We ran harmonic transition-state theory on RPBE//rev-vdW-DF2 on H–I bond scission in adsorbed HI to give adatoms on fluorine-precovered Mo(110) (10.7 F atoms/nm²) (1.12 nm² cell) (remark: an adsorbed state may be short-lived; the layer has a lower arrangement that the search missed; the layer rearranges into a higher form than its reference, and a lower one may exist; the saddle is mainly another motion than the bond's breaking; the reactant is unbound in this method, so this means little) and found that its log10 of the forward rate constant in s⁻¹ (200 °C) is 13.0, its log10 of the forward rate constant in s⁻¹ (300 °C) is 13.1 and its log10 of the forward rate constant in s⁻¹ (400 °C) is 13.1. When the recoil ejection of F from the surface of fluorinated monoclinic ZrO2(-111) at a coverage of 18.0 F nm⁻² (kick 25° from the outward normal at a random open azimuth to the F atom, which has 1 F-Zr bond to the surface and is outermost, 1.33 nm² cell at 0 K) is calculated with r2SCAN molecular dynamics (remark: not checked against measurements; a weaker kick sends it skimming sideways, and might free it in the end), the threshold recoil energy is 8.38 eV and the ratio of the threshold recoil energy to the frozen-atom removal energy is 1.27. When polar o-HfO2 with 6.25% of the cations replaced by Er and 1.56% of the O sites left vacant as compensation ((111) film at 0% biaxial strain, one quasi-random Hf30Er2O63 cell, uniform polarization reversal with the polar and spacer layers swapping roles) is calculated with r2SCAN+rVV10, the mean travel of the anions relative to the cations is 0.543 Å and the effective charge of an anion over its travel is -1.95 e. We ran HSE06 on r2SCAN geometries on an O atom (bonded to 2 Ga and 1 Zn at 1.84 to 2.04 Å) in amorphous GaZnO_x (Ga/Zn = 2/1) (defect-free, quenched sample 4) (remark: such values missed their lab check; a learned potential made the glass) and found that its quadrupole coupling C_Q of ¹⁷O is 5.24 MHz. We ran harmonic transition-state theory on RPBE//rev-vdW-DF2 on the reaction Ru(CH2CHCHCH2)(PhEt)* → Ru(CH2CHCCH2)(PhEt)* + H* on Ru(10-15) precovered with 5.9 NH per nm² (1.69 nm² cell, PhEt: ethylbenzene) (remark: the layer rearranges into a higher form than its reference, and a lower one may exist; the search may have missed a lower arrangement of the layer; may be too fast, as any rise to the separated fragments isn't counted) and found that its log10 of the reaction probability per collision from the gas (300 °C, if the layer doesn't block it) is -20.9. We ran r2SCAN on I_Se-doped wurtzite CdSe (P63mc, 1.39% of Se sites, 2.4×10²⁰ cm⁻³) (periodic array of neutral dopants, at the undoped r2SCAN+rVV10 lattice, no spin-orbit coupling) (remark: the same calculation in HSE06 missed its lab check) and found that its Fermi level above the valence band edge is 1.933 eV, its rise of the absorption edge is 0.905 eV, its optical effective mass of the electrons is 0.262 m_e and its unscreened plasma energy is 1.13 eV. When P on In's site next to P on In's site in zinc-blende InP in F-43m (charge -2, C1 symmetry, local vibrational mode: the 5th highest of 10 found about its light atoms) is calculated with r2SCAN (remark: further local modes may be missing), the angle of the motion from a ⟨110⟩ direction (for the other of the defect's two P) is 25 degrees. When an ordered monolayer of the thiol C12H10S (R-SH → RS* + H*, R = biphenyl-4-yl, H* on a surface anion) on bare rutile SnO2(110) (4.66 molecules per nm², 2 per cell) is calculated with rev-vdW-DF2 (remark: this kind of calculation missed its lab check; sensitive to the slab's thickness), the monolayer thickness (from the uncoated surface's top atom to the molecules', not counting H) is 9.3 Å. We ran r2SCAN on an O atom (bonded to 3 Ga; 2.65 Å from the defect) at interstitial H (charge -1; as a hydroxyl; nearest metals Ga at 2.5 Å, Ga at 2.5 Å, Ga at 2.6 Å, Ga at 2.6 Å and Ga at 3.0 Å) in amorphous InGaO_x (In/Ga = 1/5) (remark: not checked against measurements; a learned potential made the glass; metals trap two of the electrons, and in HSE06 such forms are almost never as stable as charge +1; without the cell's charged background, about 0.2 eV higher per unit of positive charge; with the core hole its sign may differ) and found that its initial-state O 1s binding-energy shift (relative to its element's mean in the defect-free film) is 0.03 eV and its initial-state O 1s binding-energy shift (relative to the same atom without the defect) is 0.23 eV. When a recoiling In atom in InGaAs2 (CuAu-ordered zinc blende structure, bonded to 4 As, 144-atom cell at 0 K, kicked about 3° off [-1-1-1], 67° from pointing at a bonded neighbour, on a line that passes 2.1 Å from the As atom 4.3 Å ahead, one trajectory after a recoil of 9.09 eV) is calculated with r2SCAN molecular dynamics (remark: may be off, as a trajectory didn't conserve energy well), the time of the highest potential energy is 225.7 fs, the distance of the struck atom from its site (at the highest potential energy) is 3.96 Å, the closest As-As approach in the cell is 3.21 Å, the closest As-Ga approach in the cell is 2.29 Å, the closest As-In approach in the cell is 2.44 Å and the closest Ga-Ga approach in the cell is 3.56 Å. We ran rev-vdW-DF2 on the reaction TiCpCl3* → Ti(cyclo[CCHCHCHCH])Cl3* + H* on Al-terminated γ-TiAl(110) precovered with 6.6 H per nm² (1.37 nm² cell) (remark: this method missed its lab check on clean surfaces' barriers; the layer rearranges into a lower form than its reference; the layer has a lower arrangement that the search missed; counts from the reactant's rearranged layer; the top may be too high, as its layer is in a higher form than the reactant's) and found that its activation barrier from the adsorbed reactant is 1.29 eV. We ran HISS on interstitial H near the interface of amorphous Al2O3 on ZnO(11-20) (1.8 Å into the amorphous Al2O3 from interface 1, bonded to 1 O at charge +1, bonded to 1 Al at charge -1) (remark: one site in one model; one charge is only metastable; not converged with the cell's size; the same calculation in HSE06 missed its lab check) and found that its transition level above valence band of ZnO (+1/0) is 6.20 eV and its transition level above valence band of ZnO (+1/-1) is 4.21 eV. When a Ga atom (bonded to 5 O; 3.89 Å from the defect) at an O vacancy with one H 2.7 Å away (charge -1; as H on metal; the missing O was bonded to 1 In and 3 Zn; the metals nearest to the vacant site are In at 1.4 Å, Zn at 2.2 Å, Zn at 2.4 Å, Zn at 3.0 Å and In at 3.2 Å) in InGaZnO4 with an amorphous structure is calculated with LAK on r2SCAN geometries (remark: such values missed their lab check; a learned potential made the glass; metals trap two of the electrons, and in HSE06 such forms are almost never as stable as charge +1; includes a lasting rearrangement of the glass), the quadrupole coupling C_Q of ⁷¹Ga is 9.9 MHz. When a complex of magnesium replacing aluminum and magnesium replacing aluminum in wurtzite aluminum nitride in P63mc, no. 186 (charge +1, spin 3/2, about C1 symmetry, nucleus: Mg with 4 N at 1.97 to 2.13 Å, part of the defect, 2.05 Å from the atom with the most spin) is calculated with DD-PBE0 on HSE06 geometries, the quadrupole coupling eQVzz/h of ²⁵Mg is -13.7 MHz and the net spin on the atom (in its Voronoi cell) is 0.041 electrons. When an In atom (bonded to 5 O; to 6 O without the defect; 2.26 Å from the defect) at an O vacancy (charge +2; the missing O was bonded to 2 In, 1 Ga and 1 Zn; nearest metals In at 2.3 Å, In at 2.3 Å, Ga at 2.3 Å, Zn at 2.4 Å and Ga at 3.6 Å) in amorphous In-Ga-Zn-O (In:Ga:Zn = 3:2:1) is calculated with HSE06 on r2SCAN geometries (remark: such values missed their lab check, which had only other elements; a learned potential made the glass; includes a lasting rearrangement of the glass), the quadrupole coupling C_Q of ¹¹⁵In is -311 MHz. When polar orthorhombic (Pca21) ZrO2 with Y on 6.25% of the cation sites and Cl on 3.12% of the anion sites (stress-free, one quasi-random Zr30Y2O62Cl2 cell) is calculated with LDA (remark: not checked against measurements), the theoretical band gap (counting any defect levels) is 3.8 eV. When a Zn atom (neighbours O at 1.98, 1.99 and 2.08 Å; H at 1.62 Å; nearest metal Zn at 2.73 Å; 1.62 Å from the defect) at an O vacancy holding two H (charge 0; as two H on metals; the missing O was bonded to 2 In and 2 Zn; nearest metals Zn at 2.0 Å, In at 2.1 Å, Zn at 2.5 Å, In at 2.7 Å and In at 3.4 Å) in amorphous In-Zn oxide (In:Zn = 1:1) is calculated with r2SCAN (remark: not checked against measurements; a learned potential made the glass; the structure isn't a minimum in HSE06; with the core hole its sign may differ), the initial-state Zn 1s binding-energy shift (relative to its element's mean in the defect-free film) is 0.51 eV and the initial-state Zn 1s binding-energy shift (relative to the same atom without the defect) is 0.49 eV. We ran r2SCAN-D4/SMD//B3LYP-D4 on the aqueous cleavage of the Sc-O bond of Sc(OH)F(H2O)-OSc(OH)2(H2O) (a cluster model of Sc2O3) by H2O2 (keeping its O-O bond) (3 further explicit waters, etchant at 1 mol/L, an alternative to the lowest path found, a path on which the metal first binds the new group) (remark: this method missed its lab check; a structure keeps a stray imaginary mode; the metal has fewer neighbors than in many solids, so may react far more easily than its film; the metal may hold too few waters; ωB97M-V's barriers on metals are below measured ones; forms with a further bridge, which can be much lower, were left out) and found that its Gibbs energy barrier at 25 °C (largest rise from the reactants or any minimum reached first) is 40.5 kJ/mol. When magnesium aluminate (MgAl2O4) in Fd-3m, no. 227 (spinel structure, in tension along [110], other stresses relaxed) is calculated with PBEsol (remark: past the first instability in r2SCAN), the true tensile stress (at 17.5% tensile strain) is 23.9 GPa, the true tensile stress (at 20% tensile strain) is 25.8 GPa, the true tensile stress (at 22.5% tensile strain) is 27.2 GPa, the true tensile stress (at 25% tensile strain) is 28.6 GPa, the true tensile stress (at 27.5% tensile strain) is 29.7 GPa and the true tensile stress (at 30% tensile strain) is 30.2 GPa. We ran rev-vdW-DF2 on the band of the symmetric N-C stretch of CH3 bonded to N (one mode per cell) at the reacting site after the step SiMe3(NMe2) → SiMe3* + NMe2* on clean hexagonal La2O3(0001) (1.2 nm² cell) (remark: such values missed their lab check in r2SCAN+rVV10; the product may have lower forms) and found that its harmonic wavenumber is 886 cm-1. We ran PBEsol on the (375) surface plane of nickel disilicide (NiSi2) (fluorite structure, unreconstructed, terrace ending in a whole Si-Ni-Si layer, vicinal to (111), lowest-energy edge termination in PBEsol at midway chemical potentials, whose least coordinated atom is Si with 5 neighbours, with 1 more Si atom per period than the crystal and its terraces would have) (remark: not checked against measurements) and found that its surface energy (chemical potentials midway between the pure elements' limits) is 1.5 J/m². When the band of the bend of BH bonded to B and Si (the higher in wavenumber of 2 such; one mode per cell) at the reacting site after the step Si-H* + B2H6 → Si-B2H5* + H2 on Si(100)-(2×1), with one H on each dimer atom (1.2 nm² cell) is calculated with PBEsol (remark: not checked against measurements; the product may have lower forms), the infrared intensity (per cell, field normal to the surface) is 8.1 km/mol. When the reaction SiMe3(NMe2) → SiMe3* + NMe2* (dissociative adsorption) on clean (111) surface of Ni (0.83 nm² cell) is calculated with rev-vdW-DF2//r2SCAN+rVV10 (remark: not checked against measurements), the adsorption energy before reaction (negative if bound) is -0.94 eV and the reaction energy (from the separated reactants to the product, at the best site found) is -1.09 eV. We ran PW6B95-D3(BJ)//ωB97X-D3(BJ) on the product complex for the gas-phase ligand-exchange reaction Hf(CH3O)4 + GeH4 → HfH(CH3O)3 + GeH3OCH3 (singlet) (remark: not checked against measurements) and found that its enthalpy at 298 K relative to the separated reactants is 84.7 kJ/mol.